According to HSE06, with r2SCAN's spin-orbit correction, Mo₆Na₉O₂₄Sc (space group R-3) has a calculated band gap in the photodiode of 5.72 eV. According to HSE06, with r2SCAN's spin-orbit correction, AuLaO₃ (space group Pbcm) has a calculated band gap in the photodiode of 3.45 eV. According to HSE06, with r2SCAN's spin-orbit correction, S₅Sn₂Tl₂ (space group C2/c) has a calculated band gap in the photodiode of 2.11 eV. According to HSE06, with r2SCAN's spin-orbit correction, antiperovskite BiCa₃N (space group Pm-3m) has a calculated band gap in the photodiode of 0.71 eV. According to HSE06, without spin-orbit coupling, chalcopyrite P₂SiZn (space group I-42d) has a calculated band gap in the photodiode of 2.00 eV. At the HSE06, with r2SCAN's spin-orbit correction level, Mg3TeO6 (space group R-3) shows a calculated band gap in the photodiode of 5.11 eV. According to HSE06, with r2SCAN's spin-orbit correction, BaO₉Si₄ (space group P321) has a calculated band gap in the photodiode of 6.48 eV. According to HSE06, with r2SCAN's spin-orbit correction, CdMg₂O₆W (space group R3) has a calculated band gap in the photodiode of 4.17 eV. According to HSE06, with r2SCAN's spin-orbit correction, F₆LaLiSr (space group P3) (wavelength: 193, thickness: 1000, diameter: 30, bias: 2, gap: HSE06, bands: hse06) has a calculated band gap in the photodiode of 9.58 eV. According to HSE06, with r2SCAN's spin-orbit correction, monoclinic Li₂O₃Zr has a calculated band gap in the photodiode of 5.52 eV. At the HSE06, without spin-orbit coupling level, BeS₄Zn₃ (space group I-42m) (wavelength: 355, thickness: 2000, diameter: 50, bias: 3, gap: HSE06, bands: semilocal) shows a calculated band gap in the photodiode of 4.01 eV. At the HSE06, with r2SCAN's spin-orbit correction level, N₃ScY₂ (space group P-3m1) shows a calculated band gap in the photodiode of 0.97 eV. According to HSE06, with r2SCAN's spin-orbit correction, SSe₃Zn₄ (space group P-43m) has a calculated band gap in the photodiode of 2.40 eV. According to HSE06, without spin-orbit coupling, Dy₃GaS₆ (space group Cmc2₁) (remark: 4f levels left out) has a calculated band gap in the photodiode of 3.03 eV. At the HSE06, with r2SCAN's spin-orbit correction level, AsBiS₃ (space group P2₁/c) shows a calculated band gap in the photodiode of 1.58 eV. According to HSE06, without spin-orbit coupling, K2Zn6O7 (space group Pnnm) has a calculated band gap in the photodiode of 2.54 eV. At the HSE06, with r2SCAN's spin-orbit correction level, Co₂Sn₃Te₃ (space group R-3) (wavelength: 850, thickness: 500, diameter: 5, bias: 0, gap: HSE06, bands: semilocal) shows a calculated band gap in the photodiode of 1.04 eV. According to HSE06, with r2SCAN's spin-orbit correction, GeO₆Si₂ (space group C2) (wavelength: 248, thickness: 2000, diameter: 50, bias: 3, gap: HSE06, bands: semilocal) has a calculated band gap in the photodiode of 6.81 eV. At the HSE06, with r2SCAN's spin-orbit correction level, Li3BiO4 (space group Pnma) shows a calculated band gap in the photodiode of 2.97 eV. According to HSE06, with r2SCAN's spin-orbit correction, beta-O₂Pt has a calculated band gap in the photodiode of 2.02 eV. At the HSE06, without spin-orbit coupling level, C₂KN₃ (space group P2₁/c) shows a calculated band gap in the photodiode of 5.01 eV. According to HSE06, with r2SCAN's spin-orbit correction, CaGa₂S₄ (space group Cccm) has a calculated band gap in the photodiode of 3.75 eV. According to HSE06, with r2SCAN's spin-orbit correction, Br₇Hg₆Sb₅ (space group Pa-3) has a calculated band gap in the photodiode of 1.93 eV. According to HSE06, with r2SCAN's spin-orbit correction, Ag₂Ga₂S₃Te (space group C2) has a calculated band gap in the photodiode of 1.94 eV.